Computed values

BaAgZn2 in R-3m, (11-20) surface, 9.0 Å film
functional: DFT-PBEsol
WF: 3.06 eV

(1 0 0) CaPd4Bi2 surface in P42/mnm, No. 136, 12.0 Å slab
functional: DFT-PBEsol
surface energy σ: 0.84 J m⁻²